Calculated properties

| Formula | Space group | Case | Method | Remark | Result |
|---|---|---|---|---|---|
| reaction MoH2Cp2* → MoH2(cyclo[CCHCHCHCH])(Cp)* + H* on Mo(111) | - | - | optB88-vdW//rev-vdW-DF2 | this method puts whole depositions too far uphill; an adsorbate's ring lies on the surface, and has nearly left its metal | reaction energy with each species adsorbed separately -0.38 eV |
| oxygen-vacancy–chlorine complex near the interface of m-HfO2(001) grown on a-SiO2 | - | interface 1, 0.2 Å deep in the monoclinic HfO2 | HISS | one site in one model; a metastable level in HSE06; the defect moves or rebonds away from this site; includes a wider rearrangement of the stack; its depth differs with its charge; the same calculation in HSE06 missed its lab check | CTL (+1/0) relative to the m-HfO2 VBM 5.45 eV; CTL (0/-1) relative to the m-HfO2 VBM 4.69 eV |
| ZrO2:(La,Ta) in the polar Pca2₁ phase, on 6.25% and 6.25% of cation sites respectively | - | (001) thin film, in-plane biaxial strain 0%, one Zr28La2Ta2O64 quasirandom supercell, homogeneous ferroelectric switching along the polar/spacer layer-exchange path | r2SCAN+rVV10 | this method missed its lab check; real films switch at far lower fields | intrinsic E_c from the steepest slope of the path (forward) 7.3 MV/cm; backward intrinsic coercive field (maximum-slope estimate from the switching path) 7.8 MV/cm |
| reaction CO* → C* + O* on Ru/Si-terminated CsCl-type RuSi(110) precovered with 14.4 Si per nm² | - | surface cell area 0.97 nm² | rev-vdW-DF2 | the surface itself rearranges | C-O bond length in the transition state (breaking bond) 2.14 angstrom; magnitude of the TS imaginary frequency with the slab atoms held fixed 222 cm^-1; net Bader charge of the adsorbate at the transition state -3.11 e; ΔE_ZPE‡ for the forward reaction -0.04 eV |
| Nb2O5 (amorphous) | - | reaction Nb-O + HCl → Nb-Cl + H-O of one molecule with one Nb-O bond, in the product, at one 1.87 Å Nb–O bond picked for a low product, with the attacked Nb bonded to 5 O, and the leaving O to 2 Nb at 111° to the bond | r2SCAN+rVV10 | a learned potential made the glass; other bonds change too; the molecule splits at another bond first; the attacked bond doesn't fully break | net Bader charge of the niobium atom under attack 2.82 e; Bader charge q(O) of the leaving atom -1.27 e; Bader effective charge of the Cl atom originating from the molecule -0.57 e; Bader charge on the transferred H atom 0.66 e |
| thermal atomic layer deposition of Cu on Cu(111) using [CuCl]3 and N2H4 | - | doses: 10 Pa for 2 s then 100 Pa for 10 s, with 5 s purges | a mean-field microkinetic model on rev-vdW-DF2 (worse than guessing on published processes) | this model missed its lab check; growth may be false or begin too cold, as the functionals may put it too far downhill; no growth of Cu | net number of Cu atoms deposited per unit area per cycle at 100 °C 0.00 atoms/nm² |
| OH-terminated amorphous Al2O3 (7.2 OH nm⁻²) | - | F atom (in a molecule with no bond to the surface; bonded to C; F-C 1.31 Å; one of 4 alike) of intact adsorbed hexafluorobutadiene, surface coverage 0.90 nm⁻² | r2SCAN ΔSCF on r2SCAN+rVV10 geometries | not checked against measurements; one small patch, and a learned potential made the glass; the surface is metastable, as it has a lower form | core-level F 1s binding-energy shift relative to F bonded to C in gaseous C4F6, F-C 1.31 Å -1.28 eV; initial-state part of the F 1s shift (relative to F bonded to C in gaseous C4F6, F-C 1.31 Å) -0.19 eV; final-state (screening) part of the F 1s shift (relative to F bonded to C in gaseous C4F6, F-C 1.31 Å) -1.09 eV |
| gaseous Ge2H4 | - | name: digermene | binary-encounter-Bethe (BEB) theory on G0W0 levels//ωB97X-D3(BJ) | not checked against measurements | total cross section for ionization by electron impact at 10 eV 0.793 Å²; total cross section for ionization by electron impact at 12 eV 1.61 Å²; total cross section for ionization by electron impact at 15 eV 3.42 Å²; total cross section for ionization by electron impact at 20 eV 5.93 Å²; total cross section for ionization by electron impact at 30 eV 8.80 Å²; total cross section for ionization by electron impact at 50 eV 10.0 Å² |
| amorphous Ga-Zn oxide (Ga:Zn = 5:1) | - | O atom (bonded to 2 Ga and 1 Zn; 2.48 Å from the defect) at interstitial H (charge -1; as H on metal; nearest metals Ga at 1.6 Å, Ga at 2.1 Å, Ga at 2.5 Å, Ga at 3.0 Å and Ga at 3.7 Å) | LAK on r2SCAN geometries | such values missed their lab check; a learned potential made the glass; usually not the lowest form at this charge; includes a lasting rearrangement of the glass | ¹⁷O C_Q 4.73 MHz |
| interstitial H near the interface of amorphous SiO2 on β-Ga2O3(-201) | - | 1.6 Å into the amorphous SiO2 from interface 2, bonded to 1 O at charge +1, bonded to 1 Ga at charge -1 | HISS | one site in one model; one charge is only metastable; the H stays a proton, with its electrons on the stack's own atoms; not converged with the cell's size; its depth differs with its charge; the same calculation in HSE06 missed its lab check | (+1/0) charge-state transition level above the valence-band edge of β-Ga2O3 6.37 eV |
| wurtzite GaN | P63mc | Be on Ga's site next to Zn on Ga's site, net spin 1 μB at charge +1 and 0 μB at charge 0 | DD-r2SCAN + one-dimensional multiphonon theory with HSE06 coupling | one charge is never the lowest (negative U); from an extrapolated curve; such values missed their lab check badly, and real capture can be far faster | σ_p (direct multiphonon, 300 K, q = 0) 2.7e-15 cm² |
| bare rutile SnO2(110) | - | ordered monolayer of the phosphonic acid C12H24F3O3P (R-PO(OH)2 → RPO3H* + H*, R = 12,12,12-trifluorododecyl, H* on a surface anion), 3.11 molecules per nm², 2 per cell | r2SCAN+rVV10 on rev-vdW-DF2 geometries | not checked against measurements; sensitive to the slab's thickness; a proton has passed between the heads, so the equation gives their average form | average reaction energy per adsorbate (uncoated surface and gas as reference, negative = favourable) -4.68 eV |
| non-crystalline In–Ga–Zn oxide with [In]:[Ga]:[Zn] = 5:1:3 | - | O atom (bonded to 1 In, 1 Ga and 2 Zn; 2.59 Å from the defect) at an O vacancy with one H 3.8 Å away (charge -1; as H on metal; the missing O was bonded to 1 Ga and 2 Zn; the metals nearest to the vacant site are In at 1.6 Å, In at 1.8 Å, Zn at 1.9 Å, Zn at 3.5 Å and In at 3.6 Å) | LAK on r2SCAN geometries | such values missed their lab check; a learned potential made the glass; it may ionize in a larger cell; metals trap two of the electrons, and in HSE06 such forms are almost never as stable as charge +1 | ¹⁷O C_Q -2.04 MHz |
| rock salt ZnO with Na on 4.17% of the cation sites and In on 4.17% of the cation sites | - | stress-free, one quasi-random Zn44Na2In2O48 cell | r2SCAN+rVV10 | - | average volume per cation 19.61 Å3 |
| reaction CH3OH* → CH3* + OH* on Ir(111) precovered with 1.9 (MeCp) per nm² | - | surface cell area 1.61 nm² | rev-vdW-DF2 | - | C-O bond length in the transition state (breaking bond) 2.23 angstrom; magnitude of the TS imaginary frequency with the slab atoms held fixed 434 cm^-1; net Bader charge of the adsorbate at the transition state -0.30 e; ΔE_ZPE‡ for the forward reaction -0.11 eV |
| clean Si(001)-2×1 | - | band of the scissor of GeH2 bonded to Ge (mixed with the scissor of GeH2 bonded to two Ge; one mode per cell) at the reacting site after the step Ge2H6(g) → Ge2H5* + H* (at the two atoms of one dimer (bare Si and bare Ge)), 2.4 nm² cell | DFT-PBEsol | not checked against measurements; the product may have lower forms; rough, from few k-points | in-plane infrared intensity I_x + I_y per cell 210 km/mol |
| TiSi | Pnma | dissolved Ru, rich limits set by the pure elements or spontaneous vacancies, ignoring other compounds | PBEsol on r2SCAN geometries | not checked against measurements | equilibrium interstitial diffusion activation energy Q in the Ti-rich limit, measured from its lowest-energy site 4.55 eV; equilibrium interstitial diffusion activation energy Q in the Si-rich limit, measured from its lowest-energy site 4.85 eV |
| PtAl2 | Fm-3m | interstitial O, most stable site, O next to 3 Al, host Pt displaced off the lattice sites | DFT-r2SCAN | - | minimum O-Al distance 1.86 angstrom; d(O–V_Pt) with the vacancy at the nearest ideal Pt site 1.10 angstrom |
| diffusion of Cu along the coincidence interface between Ir(111) and Ti-terminated TiN(111) | - | 16:13 surface unit cells, twist angle 13.9°, in-plane strain in TiN of 0.8% and 0.8% | DFT-PBEsol | the same calculation in r2SCAN missed its lab check; an idealized interface | excess energy of Cu on a substitutional site over the most favorable Cu configuration there 0.00 eV |
| substoichiometric polar Pca2_1 ZrO2 with uncompensated oxygen vacancies occupying 3.12% of the O sublattice | - | (001) film, -2% biaxial strain, Zr32O62 supercell, uniform switching with O crossing the cation planes via Pbcm | DFT (LDA) | the same calculation in r2SCAN+rVV10 missed its lab check; real films switch at far lower fields | intrinsic E_c from the steepest slope of the path (forward) 15.8 MV/cm; backward intrinsic coercive field (maximum-slope estimate from the switching path) 15.8 MV/cm |
| Hf0.5Zr0.5O2:(Sr,Ta) in the polar Pca2₁ phase, on 3.12% and 6.25% of cation sites respectively | - | zero pressure, single Zr15Hf14Ta2SrO64 SQS realization, uniform (no nucleation or domain walls) switching via Pbcm with through-plane O displacement past the cations | HSE06 on r2SCAN+rVV10 geometries | not checked against measurements | energy barrier for polarization reversal 169.6 meV per formula unit |
| the reaction SiH3N(CH3)2* → N(CH3)2* + SiH3* on Si-terminated TaSi2(10-12) precovered with 15.7 F per nm² | - | 1.53 nm² cell | RPBE//rev-vdW-DF2 | the surface itself rearranges; the layer rearranges into a lower form than its reference; it may split as it lands; the layer has a lower arrangement that the search missed; the barrier may be too high, as the path starts above the reactants' lowest state; counts from the reactant's rearranged layer; the top may be too high, as its layer is in a higher form than the reactant's; the search may have missed a lower arrangement of the layer; may include a further rebuilding of the surface; only an estimate, as no saddle converged | activation barrier relative to the adsorbed reactant 2.90 eV |
| polar orthorhombic hafnium dioxide | Pca21 | defect pair of the oxygen vacancy and a titanium-on-hafnium substitution (V_O–Ti_Hf), charge -1, spin 1/2, on the O site with 4 Hf at a mean 2.18 Å, about C1 symmetry, nucleus: O with 1 Ti at 1.99 Å and 2 Hf at 2.06 to 2.10 Å, 1.99 Å from the atom with the most spin | DFT-HSE06 | the electron may be partly the host's own | oxygen-17 hyperfine interaction tensor eigenvalue closest to zero 2.81 MHz; ¹⁷O principal hyperfine coupling constant (middle by magnitude) 5.29 MHz; largest-magnitude principal value of the ¹⁷O hyperfine tensor 5.58 MHz; core-polarisation term of the isotropic ¹⁷O HFCC -1.69 MHz |
| cubic diamond (carbon) | - | defect pair of oxygen at a substitutional site and beryllium at a substitutional site (O_C–Be_C), net magnetization 1 μB (q = -1), 0 μB (q = -2) | HISS | such values missed their lab check | free-to-bound emission linewidth at 0 K (electron capture in charge state -1) 0.31 eV; full width at half maximum of the emission band at 0 K for hole capture at charge -2 0.35 eV |